rev-vdW-DF2 predicts that Li substituting for Mg (Li(Mg)) (8-fold site) in Au5 Cu1 Mg4 (#123) (1/16 substitution) (remark: doubtful: it includes the strain energy of another functional's geometry) has a substitution energy of 0.02 eV.

r²SCAN gives W substituting for Sc (W(Sc)) in scandium disilicide (ScSi2) (#15) (1/16 substitution) a substitution energy of 1.24 eV.

PBEsol predicts that Cs substituting for Rb (Cs(Rb)) in Cu2 Rb1 S4 V1 (#40) (1/4 substitution) has a substitution energy of -0.17 eV.

PBEsol gives Au substituting for Cu (Au(Cu)) in tetragonal SrCuO2 (1/8 substitution) a substitution energy of 1.20 eV.